Simulation summary

crystal & space group & system & method & third- to second-order force ratio F$_{3}$/F$_{2}$ in percent at classical thermal displacements & % of heat-carrying phonon scattering from 4ph processes & percentage of lattice thermal conductivity from wave-like tunnelling \\
\hline
SnTaO$_{3}$ & C2, #5 & at 600 K & r2SCAN & 21 & 21 & 22 \\
K$_{3}$ZrIr$_{2}$O$_{9}$ & P6$_{3}$/mmc, #194 & at 600 K & r2SCAN & 24 & 13 & 21 \\
Ca2CoNbO6 & P21/c & at 600 K & r2SCAN+U & 20 & 12 & 20 \\
Mg$_{3}$In$_{2}$S$_{6}$ & R3, #146 & at 600 K & r2SCAN+rVV10 & 29 & 15 & 10 \\
InAsO$_{3}$ & R3m, #160 & at 300 K & r2SCAN & 15 & 13 & 2 \\
monoclinic UNa2Te2O10 & C2/m, no. 12 & at T = 300 K & r2SCAN & 15 & 18 & 13 \\
LiGaSi & F$\bar{4}$3m, #216 & at 600 K & r2SCAN & 25 & 25 & 4 \\
MnInGaS4 & R3m & at 600 K & r2SCAN+rVV10 & 30 & 20 & 7 \\
spinel CuAl$_{5}$S$_{8}$ & - & at 300 K & r2SCAN & 16 & 5 & 5 \\
AgInSnSe$_{4}$ & Imma, #74 & at 300 K & r2SCAN+rVV10 & 21 & 12 & 12 \\
MgAs2O6 & P-31m & at 300 K & r2SCAN & 10 & 4 & 1 \\
CuIn$_{3}$P$_{2}$S$_{2}$ & P$\bar{4}$m2, #115 & at 300 K & r2SCAN & 20 & 19 & 1 \\
MnV2O6 & C2/c & at 600 K & r2SCAN+U & 23 & 42 & 42 \\
ordered Cd$_{0.5}$Zn$_{0.5}$SiAs$_{2}$ & I$\bar{4}$, #82 & at 600 K & r2SCAN & 24 & 19 & 3 \\
Y3NS3 & Pnma & at 300 K & r2SCAN & 16 & 6 & 7 \\
AgAu$_{2}$O$_{4}$ & I4$_{1}$/a, #88 & at 300 K & r2SCAN & 14 & 6 & 2 \\